compound  space group  case  theory  remark  result
PbSi3Ge4  R3m, #160  -  LAK  -  mean density of states in a window of roughly ±0.2 eV centred on EF 0.098 states/eV per atom
Ca2Pd3Ga  R-3m  -  SCAN  -  mean density of states in a window of roughly ±0.2 eV centred on EF 0.386 states/eV per atom
ordered In0.25Ga0.75P0.5As0.5  R3m, #160  sheared by +2.25% between the [0001] and [1-100] axes  DFT-r2SCAN  without LO-TO splitting  ω_max(Γ) 365 cm^-1
InGa3N3As  P3m1, #156  -  DFT-PBEsol  without LO-TO splitting  ω_max(Γ) 618 cm^-1
ordered PtS1.5Te0.5  P3m1, #156  +1.5% biaxial strain parallel to (0001)  r2SCAN+D3(BJ)  -  lowest optical phonon frequency at Γ (imaginary shown as negative) 37.24 cm^-1
KNaHOCl  Pm, #6  -  DFT-r2SCAN  -  calculated band-gap energy 4.57 eV
ordered RbMg0.5Cd0.5F3  Fm-3m, #225  +0.75% biaxial strain parallel to (001)  r2SCAN+SOC  -  calculated direct band gap 5.970 eV
AuC4N3  Ima2, #46  -  HSE06+D3  without LO-TO splitting  ω_max(Γ) 2387 cm^-1
TaRu3Al2  Cmmm  -  rev-vdW-DF2  -  mean density of states in a window of roughly ±0.2 eV centred on EF 0.346 states/eV per atom
Au2Ni2AsP  P4mm  -  DFT-PBEsol  -  lowest optical phonon frequency at Γ (imaginary shown as negative) 41.60 cm^-1
MgZr2C  P63/mmc, #194  -  DFT-HSE06  -  calculated band-gap energy 0.00 eV
Mg2In2Br5Cl  I4/mmm  -  GAM  -  formation enthalpy -1.11 eV per atom